r2SCAN+rVV10 gives Rb3Au3Sb2 (space group R-3m) a lowest optical phonon frequency at Γ of 29 1/cm and a max. Gamma-point phonon frequency (incl. LO/TO splitting) of 195 1/cm.

HSE gives the rubidium platinum sulfide Rb2PtS2 (space group Immm, No. 71) an enthalpy of formation of -1.05 eV per atom.

r2SCAN's bands fitted to HSE06's (with spin-orbit coupling) gives Ge2TeSe (space group R3m, No. 160) (temperature: 600, bands: hse06, carriers: holes, doping: 19) an E_CBM − E_VBM of the bands used (HSE06+SOC) of 0.34 eV.

PBEsol, quasi-harmonic to first order predicts that CsPaO3 (space group Pm-3m) has a mean linear thermal expansivity at 300 K calculated with the PBEsol functional of 7.1 10⁻⁶/K, an average αL (PBEsol, 300–1000 K) of 7.8 10⁻⁶/K and a GGA-PBEsol mean Grüneisen coefficient at 300 K of 1.38.

r²SCAN gives CaBeAs2 (space group P21/m) an enthalpy of formation of -0.79 eV per atom.

HSE gives the lithium neodymium titanium oxide Li2Nd2Ti3O10 (space group P2_1/c, No. 14) (remark: 4f levels left out) a calculated Eg of 3.96 eV. As measured, Li2Nd2Ti3O10 (I4/mmm) has a band gap of 3.65 eV (powder).

r²SCAN predicts that Na3BaHg2 (space group P6/mmm) has an enthalpy of formation of -0.26 eV per atom.

r2SCAN+rVV10 predicts that the strontium silver selenide SrAg2Se2 (space group P-3m1, No. 164) has a rate of energy dissipation of a hot electron by POP scattering of 0.541 eV/ps, a polar optical phonon (POP) emission time τem for hot electrons of 22.9 fs, an effective mass m* of hot electrons of 0.166 m₀, a hot-hole energy loss rate via polar optical phonon emission of 1.343 eV/ps, a mean time between polar-phonon emission events for a hot hole of 9.2 fs and a hot-hole effective mass of 0.996 m₀.

r²SCAN gives In2TeSe (space group R3m, No. 160) a density of states effective mass of holes mdh of 0.835 m₀, a separation ΔE between the top valence band and the next lower band at the hole band edge of 0.54 eV and an averaged effective mass of the heavier carrier type (electron or hole) of 0.34 m₀.

GGA-PBEsol gives BaFe2N2 (space group Ibam) a highest magnetic moment on any atom of 0.58 Bohr magnetons, a magnetization of 0.00 T, a magnitude of the spin polarization at the Fermi level of 0.0 % and an energy of the lowest non-ferromagnetic order relative to the ferromagnetic state of -13 meV per magnetic atom.

r²SCAN gives K2(NO3)(N3) (space group Amm2, No. 38) a net magnetic moment μ of 0.00 Bohr magnetons per atom.

HSE predicts that BaCO3 (space group P63mc) has a calculated Eg of 6.32 eV.